First-principles data

compound, case, theory, remark, result
Cu(100) at a terrace loading of 3.9 I/nm², "etch step *CuI + *I → CuI2(g) (the Cu is an adatom, and takes I from the terrace), 1.01 nm² cell", r2SCAN+rVV10, not checked against measurements; the open-shell product is less sure, ΔE to the separated products 3.86 eV; desorption energy (E_des) of the gas-phase product 3.88 eV; desorption energy of the gaseous product from its lowest adsorbed form found 4.23 eV
bare W(110), "reaction [S]* + Hf(NMe2)4 → NMe2* + [S]Hf(NMe2)3 (Hf(NMe2)4 = tetrakis(dimethylamido)hafnium) at a full inhibitor layer of butanethiol (bound by BuSH → C4H9* + S* + ½ H2; 2.7 per nm²), less one molecule per cell,, 1.48 nm² cell", rev-vdW-DF2//r2SCAN+rVV10, not checked against measurements, "reaction energy including product desorption, relative to the separated reactants 3.13 eV"
reaction Mo(N(CH3)2)3(NH)* → Mo(HN(CH3)2)(N(CH3)2)2N* on Mo/N-terminated β-Mo2N(001), -, RPBE//rev-vdW-DF2, this method puts whole depositions too far uphill, ΔE of reaction with adsorbates at infinite separation -0.16 eV
BN* → B* + N* on Ru(0001), -, r2SCAN+rVV10//rev-vdW-DF2, not checked against measurements, ΔE of reaction with adsorbates at infinite separation -0.49 eV
the reaction BH* → B* + H* on Ni(111), -, r2SCAN+rVV10//rev-vdW-DF2, not checked against measurements, ΔE of reaction with adsorbates at infinite separation 0.30 eV
bare NiAl(110), "reaction [C6H6N]* + HfCl4 → Cl* + [C6H6N]HfCl3 at a full inhibitor layer of aniline (bound by aniline → C6H6N* + ½ H2; 4.3 per nm²), 0.92 nm² cell", r2SCAN+rVV10, not checked against measurements, "reaction energy including product desorption, relative to the separated reactants 0.62 eV"
hydroxylated monoclinic HfO2(001) surface with a bridging OH density of 7.6 nm⁻², "reaction O-H* + O-Hf(C5H5)(NMe2)2* → (O)2Hf(C5H5)(NMe2)* + HNMe2 (later ligand exchange; following O-H* + HfCp(NMe2)3 → O-Hf(C5H5)(NMe2)2* + HNMe2; the grafted Hf is bonded to two O and one OH of the surface), 1.06 nm² cell", RPBE//r2SCAN+rVV10, not checked against measurements, "reaction energy including product desorption -1.36 eV; reaction energy to the separated products at the best site found -1.56 eV; ΔE(ads. products), pre-desorption reaction energy -1.44 eV; E_des of the gaseous product 0.08 eV"
"Mo (110), bare", "reaction MoO2(acac)2 → C10H13MoO6* + H* (by C-H scission; MoO2(acac)2 = bis(acetylacetonato)dioxomolybdenum) at a full inhibitor layer of aniline (bound by aniline → C6H6N* + ½ H2; 2.6 per nm²), 1.54 nm² cell", r2SCAN+rVV10, "not checked against measurements; a product has no bond to the surface, and might desorb", "reaction energy before product desorption, relative to the separated reactants -1.06 eV"
surface reaction CH2NH2* → CH2NH* + H* on the Ni-terminated δ-Ni2Si(100) surface (axes b < a < c), -, optB88-vdW//rev-vdW-DF2, not checked against measurements, ΔE of reaction with adsorbates at infinite separation 0.20 eV
a-TiO2 (4.1 OH/nm²), "reaction O-H* + HfCl4 → O-HfCl3* + HCl at a full inhibitor layer of ethanol (bound by EtOH + OH* → C2H5O* + H2O; 4.1 per nm²), less one molecule per cell,, 1.46 nm² cell", rev-vdW-DF2//r2SCAN+rVV10, not checked against measurements; one patch of a glass that a learned potential made, "reaction energy including product desorption, relative to the separated reactants -0.41 eV"
reaction CHCHCH* → C2H2* + CH* on Si-terminated IrSi(011) (axes b < a < c), -, rev-vdW-DF2, not checked against measurements, ΔE of reaction with adsorbates at infinite separation 1.19 eV
Si30C10O55H30 supercell representing OSG (SiCOH) with 1 terminal methyl per 3 Si, "reaction Si-O + HCl → Si-Cl + H-O of one molecule with one Si-O bond, lowest found in a search over such bonds", PBE0-D3(BJ) on r2SCAN+rVV10 geometries, the same calculation in r2SCAN+rVV10 missed its lab check on reaction energies; the glass is a bond-switching model, energy of the product minus that of the free molecule plus the empty glass -0.44 eV
amorphous HfAl2O5 network, "reaction Al-O + H2O → Al-OH + H-O of one molecule with one Al-O bond, at one 1.71 Å bond picked for a low transition state, with the attacked Al bonded to 4 O, and the leaving O to 2 Al and 1 Hf at angles of 123° and 128° to the bond", r2SCAN+rVV10, this method missed its lab check on reaction energies; a learned potential made the glass; other bonds change too; the search is unsure in glasses with a metal; the attacked bond doesn't fully break, energy of the product minus that of the free molecule plus the empty glass -0.04 eV
Ti(0001) at a terrace loading of 0.8 F/nm², "etch step *TiF + *F → TiF2(g) (the Ti is an adatom, and takes F from the terrace), 1.19 nm² cell", rev-vdW-DF2//r2SCAN+rVV10, not checked against measurements; its electronic state is in doubt; r2SCAN+rVV10's magnetism here may be an artefact; the open-shell product is less sure, ΔE to the separated products 4.48 eV; desorption energy (E_des) of the gas-phase product 3.94 eV; desorption energy of the gaseous product from its lowest adsorbed form found 4.31 eV
rearrangement of Hf(NH)I* into Hf(HI)N* on the Hf/N termination of HfN(100), -, r2SCAN+rVV10//rev-vdW-DF2, this method puts whole depositions too far uphill; the program warned about an electronic state, ΔE of reaction with adsorbates at infinite separation 3.32 eV
surface reaction cyclo[CH2CH2CH2CHCH](ads) → cyclo[CH2CH2CHCHCH](ads) + H(ads) on Ir(211), -, RPBE//rev-vdW-DF2, not checked against measurements, ΔE of reaction with adsorbates at infinite separation -0.54 eV